First-principles data

According to r²SCAN+rVV10, the reaction Si-O + HF → Si-F + H-O of one molecule with one Si-O bond in amorphous SiO2 (low density) (single reaction site picked for a low TS: breaking bond 1.61 Å, first shell of attacked Si 4 O, first shell of leaving O 2 Si, angle at leaving atom 125°) (remark: this method missed its lab check on reaction energies; the glass is a bond-switching model) has a reaction energy ΔE referenced to the isolated molecule and the bare glass, negative if favorable of -0.44 eV. At the HSE06 ΔSCF on r²SCAN geometries level, Sn on Hf's site next to interstitial F in monoclinic HfO2 (P21/c) (charge -3, atom: Sn with 7 O at 2.23 to 2.63 Å and 1 F at 2.52 Å, part of the defect) (remark: such values missed their lab check, which had only other elements) shows a Sn 3d core-level binding energy shift relative to substitutional Sn on the Hf site in charge state 0 of -2.37 eV. According to r²SCAN+rVV10, a parallel bilayer of GaS with its upper layer shifted 1/6 of the cell's long diagonal from AbbA AbbA stacking (sites lettered from the bottom, anions in capitals, AbbA BccB is at 1/3) (remark: not checked against measurements) has a total energy minus that of the AbbA BccB stacking sequence of 39.47 meV per unit cell, a vertical distance between the nearest atomic planes of adjacent layers of 3.545 Å and a potential step ΔV (upper minus lower vacuum) of -1.0 mV. At the r²SCAN-D4//PBE0-D3(BJ) level, the gas-phase reaction V(OH)4 → V(OH)3 + OH (remark: not checked against measurements) shows a bond dissociation enthalpy (BDE) at 298 K of 408.9 kJ mol⁻¹.